| Compound | Space group | System | Functional | Remark | Result | measured |
|---|---|---|---|---|---|---|
| GeBi2Te4 | - | sheet, under +3% of biaxial strain in its plane | DFT-HSE06 | doubtful: the step to a band edge, which was taken from another method's bands, may not hold here | calculated widest gap near the Fermi level 0.336 eV; calculated gap between filled and empty levels 0.336 eV | - |
| SiSeS | - | sheet | DFT-PBE | - | highest zone-centre vibration of the computed cell 560.0 cm⁻¹; energy of mixing from SiS2 and SiSe2 as such sheets 3.655 meV/atom | - |
| Ti3CN2 | P-3m1 | (10-10) face, 10.5 Å film | DFT-r2SCAN | - | work function 3.93 eV | - |
| Si3GeSn2 | Imm2 | - | PET-OMAD-S (machine-learned potential) | - | energy of formation 0.11 eV per atom | - |
| TaCrAlC | P-3m1 | - | DFT-r2SCAN | doubtful: the average over energy may be far from the value at the Fermi level itself, and can even change the other way | density of states within about 0.4 eV of the Fermi level 0.499 states/eV per atom | - |
| Y2TaNbO8 | C2 | neutral Y vacancy (site 1 of 2), 24-atom cell | DFT-r2SCAN | - | net spin moment of the cell 3.001 μB; largest spin moment on one atom 0.585 μB | - |
| Si6CN7 | P3 | far pair | DFT-PBEsol | - | lattice constant a 7.902 Å; lattice constant c 5.572 Å; shortest distance between the two C atoms 4.632 Å | - |
| TaNbMoP3 | Amm2 | - | SevenNet-0 (machine-learned potential) | - | energy of formation -0.84 eV per atom | - |
| AuAlGa | F-43m | (110) surface, 6.4 Å film | PET-MAD-S 1.6 (machine-learned potential) | - | surface energy 1.08 J/m² | - |
| C40 vanadium disilicide | - | - | BLYP | - | density of states within about 0.2 eV of the Fermi level 0.580 states/eV per atom | - |
| CoO (cobalt(II) oxide) | - | (001) film, about 12 Å thick, with Mg for the outermost Co | rVV10+U | - | work function 3.75 eV | - |
| ordered Mg0.75Zn0.25O | Pm-3m | - | DFT-PBE | - | lattice constant a 4.275 Å | - |
| poitevinite (H2CuSO5) | - | sheet, 1 layer | PBE+D3(BJ) | - | ionization potential 6.86 eV | - |
| ordered Na0.5Li0.5BaAs | P-62m | As-site Sb (Sb_As) (next to 6 Ba and 3 Na), 1 in 12 | DFT-PBE | - | lattice constant a 8.077 Å; lattice constant c 9.540 Å; mean distance from the doped site to its 9 nearest neighbours 3.416 Å; change in volume per atom 1.550 % | - |
| ordered Mg0.75Cd0.25 | - | (111) film, about 8 Å thick, with Ag for the outermost Cd | DFT (LDA) | - | work function 3.99 eV | - |
| D022-TiGa3 | I4/mmm | (100) face, 3.8 Å film | DFT-r2SCAN | - | work function 4.19 eV | - |
| ordered Hg0.5Zn0.5Se0.5Te0.5 | R3m | Zn-site Ga (Ga_Zn), 1 in 7 | DFT-PBE | - | substitution energy 0.65 eV | - |
| TaNb | P21/m | - | PET-OMAD-S (machine-learned potential) | - | energy of formation 0.00 eV per atom | - |
| AgCuIn4 | I422 | (100) face, 6.8 Å film | PBE+D3(BJ) | doubtful | density of states within about 0.2 eV of the Fermi level 0.402 states/eV per atom | - |
| CuAgCd | Cmcm | - | DFT-r2SCAN | - | density of states within about 0.4 eV of the Fermi level 0.331 states/eV per atom | - |
| PdPt | P4/nmm | (100) face, 6.9 Å film | DFT-PBE | - | density of states within about 0.2 eV of the Fermi level 1.874 states/eV per atom | - |
| ordered In6P3As1.5Sb0.5Bi | P1 | - | PET-OMat-S (machine-learned potential) | - | transverse speed of sound in a polycrystal 2.073 km/s; elastic Debye temperature 221.1 K | - |
| Al2CTe | R3m | (11-20) face, 3.6 Å film | DFT-HSE06 | - | calculated smallest direct gap 2.387 eV | - |
| 4H-silver | - | (0001) face, 4.7 Å film | DFT (LDA) | - | work function 4.97 eV | Ag (fcc, Fm-3m): work function 4.26 eV |
| ordered Hf0.75Zr0.25O2 | Amm2 | neutral vacant Hf site (Va_Hf) (site 2 of 2), 24-atom cell, from the pure elements | revPBE | doubtful: it includes the strain energy of another functional's geometry | defect formation energy 16.26 eV | - |
| rutile-type CaBr2 | P42/mnm | (001) surface, 11.0 Å film | SCAN | - | ionization potential 6.63 eV | - |
| HfSiC2 | R3m | (11-20) face, 5.0 Å film | DFT-PBE | - | ionization potential 3.69 eV | - |
| VTiSi2 | Cmmm | (010) face, 4.2 Å film | DFT (LDA) | - | work function 4.21 eV | - |
| CaGeN2 | I-42d | (110) surface, 7.7 Å film | PET-MAD-S 1.6 (machine-learned potential) | - | surface energy 1.40 J/m² | - |
| GeSi3 | Amm2 | Sb substituting for Ge, under +0.75% of biaxial strain in the (11-20) plane, 1 in 8 | PET-OMAD-S (machine-learned potential) | - | substitution energy 0.75 eV | - |
| Ga3AsP2O12 | C2 | - | DFT-r2SCAN | - | mean distance from P to its 4 nearest neighbours 1.535 Å | - |
| ordered In0.5Ga0.5As | P3m1 | (11-20) face, 10.3 Å film | DFT-HSE06 | - | calculated band gap 1.65 eV | bulk In0.5Ga0.5As (alloy, F-43m): band gap 0.81 eV |